{"compound": "Hf4TiN5", "space_group": "I4/mmm", "method": "RPBE", "remark": "doubtful: it includes the strain energy of another functional's geometry", "formation energy [eV per atom]": -1.68}
{"compound": "CdMg2ZnSe2Te2", "space_group": "#35", "method": "PET-OMAD-S+D3(BJ) (machine-learned potential)", "formation energy [eV per atom]": -0.66}
{"compound": "SnGeSb4Te8", "space_group": "#8", "system": "2D sheet, 1 layer", "method": "PBE+D3(BJ)", "formation energy [eV per atom]": -0.07}
{"compound": "KLaSi2O6", "space_group": "#31", "method": "SevenNet-0 (machine-learned potential)", "formation energy [eV per atom]": -2.58}
{"compound": "Mg2SiGeAs4", "space_group": "#82", "method": "r2SCAN+rVV10", "formation energy [eV per atom]": -0.38}
{"compound": "InGaO3", "space_group": "#155", "method": "RPBE+D3", "formation energy [eV per atom]": -1.59}
{"compound": "CdZnTe2", "space_group": "P3m1", "method": "PBE", "formation energy [eV per atom]": -0.43}
{"compound": "Ti3TaAl8", "space_group": "#8", "method": "PET-OMAD-S (machine-learned potential)", "formation energy [eV per atom]": -0.39}
{"compound": "α-cesium chloride", "space_group": "#221", "method": "revPBE", "remark": "doubtful: it includes the strain energy of another functional's geometry", "formation energy [eV per atom]": -1.82, "lab value": "formation enthalpy -443.04 kJ/mol (298 K)"}
{"compound": "Ti5Co", "space_group": "R-3m", "method": "PET-OMat-S (machine-learned potential)", "formation energy [eV per atom]": -0.10}
{"compound": "In2Ga4ScAlO12", "space_group": "#1", "method": "PBEsol", "remark": "doubtful: it includes the strain energy of another functional's geometry", "formation energy [eV per atom]": -2.12}
{"compound": "HfPtGe2", "space_group": "Pmn21", "method": "MACE-MPA-0 (machine-learned potential)", "formation energy [eV per atom]": -0.49}
{"compound": "NaLiGa2Te4", "space_group": "#82", "method": "LDA", "formation energy [eV per atom]": -0.55}
{"compound": "TaVTeSe7", "space_group": "#1", "method": "PBEsol", "remark": "doubtful: it includes the strain energy of another functional's geometry", "formation energy [eV per atom]": -0.44}
{"compound": "YScInAlN4", "space_group": "Pm", "method": "r2SCAN", "remark": "doubtful: it includes the strain energy of another functional's geometry", "formation energy [eV per atom]": -1.26}
{"compound": "ZrNb2Mo3C6", "space_group": "#10", "method": "MACE-MPA-0 (machine-learned potential)", "formation energy [eV per atom]": -0.25}
{"compound": "WGeSi", "space_group": "I4mm", "method": "rev-vdW-DF2", "formation energy [eV per atom]": -0.01}
{"compound": "pyrite-type palladium diselenide", "method": "PBE", "remark": "doubtful: it includes the strain energy of another functional's geometry", "formation energy [eV per atom]": -0.23}
{"compound": "K2NiAs2", "space_group": "#63", "method": "PET-OMat-S (machine-learned potential)", "formation energy [eV per atom]": -0.39}
{"compound": "Zn5SeTe4", "space_group": "#160", "method": "WC", "remark": "doubtful: it includes the strain energy of another functional's geometry", "formation energy [eV per atom]": -0.31}
{"compound": "TiTaC", "space_group": "R3m", "method": "PET-OMat-S (machine-learned potential)", "formation energy [eV per atom]": -0.61}
{"compound": "Zr2PbSi", "space_group": "#31", "method": "PBE", "formation energy [eV per atom]": -0.39}
{"compound": "WMoS4", "space_group": "#59", "system": "2D sheet, 1 layer", "method": "PBE", "remark": "doubtful: it includes the strain energy of another functional's geometry", "formation energy [eV per atom]": -0.85}
{"compound": "InGa2As3", "space_group": "#36", "method": "PBE+D3(BJ)", "remark": "doubtful: it includes the strain energy of another functional's geometry", "formation energy [eV per atom]": -0.24}
{"compound": "Cu3TaSeS3", "space_group": "R3m", "method": "r2SCAN", "remark": "doubtful: it includes the strain energy of another functional's geometry", "formation energy [eV per atom]": -0.71}
{"compound": "A-type gadolinia", "method": "PBE", "formation energy [eV per atom]": -3.44, "lab value": "Gd2O3 (Ia-3): formation enthalpy -433.9 kcal/mol (298 K, combustion calorimetry)"}
{"compound": "GaAl3Sb2As2", "space_group": "Amm2", "method": "PET-OMat-S (machine-learned potential)", "formation energy [eV per atom]": -0.26}
{"compound": "K2NiF4-type rubidium tetrachlorocadmate", "method": "PBE", "remark": "doubtful: it includes the strain energy of another functional's geometry", "formation energy [eV per atom]": -1.67}
{"compound": "SnPt2SSe5", "space_group": "#8", "system": "2D sheet, 1 layer", "method": "PBE+D3(BJ)", "formation energy [eV per atom]": -0.27}
{"compound": "Pb3Si3N8", "space_group": "P-6", "method": "SevenNet-l3i5 (machine-learned potential)", "formation energy [eV per atom]": 0.14}
{"compound": "Ca12Bi2PSb3O3", "space_group": "#42", "method": "r2SCAN", "remark": "doubtful: it includes the strain energy of another functional's geometry", "formation energy [eV per atom]": -1.81}
{"compound": "Ge8S4TeSe3", "space_group": "Cm", "method": "rev-vdW-DF2", "formation energy [eV per atom]": -0.28}